crystal, space group, method, result
lead lutetium gold sulfide (PbLuAuS3), Cmcm, HSE06, computed direct gap Eg^dir 2.12 eV; computed Eg^SOC 1.51 eV; computed lowest direct energy gap with spin–orbit effects 1.87 eV
La4AsNSe2, P2/m, r2SCAN+rVV10, C_abs/V of a small sphere in water (400–700 nm) 8.0 μm²/μm³; C_abs/V of a small sphere in water (700–1350 nm) 19 μm²/μm³